Computed values

## Cu(111) (clean surface), surface Cu atom (bonded to 9 Cu, and to Cl of the adsorbate; level with the adsorbate-free surface's top heavy atom; one of 8 alike) beside reacted CCl4 (split into CCl2 (on Cu) and 2 × Cl (on Cu)), coverage 1.14 × 10¹⁴ cm⁻²
RPBE ΔSCF on r²SCAN+rVV10 geometries results
remark: its lab check passed, but had no case like this; other products may be lower
binding energy E_b of the copper 2p3/2 level with respect to the Fermi energy after calibration to one experimental line: 932.61 eV
ΔBE(Cu 2p3/2) vs. the substrate peak: -0.20 eV